According to RPBE//rev-vdW-DF2, F-precovered Mo(110) (7.1 F per nm²) with adsorbed CH<sub>3</sub>O (slab cell with a surface area of 1.12 nm²) (remark: the same calculation in rev-vdW-DF2 missed its lab check on clean surfaces) has an E<sub>form</sub> (ref. CH<sub>4</sub>(g), H<sub>2</sub>O(g), H<sub>2</sub>(g)) of 0.58 eV and a ΔΔE_ads vs. clean surface (positive = weaker binding) of 0.27 eV.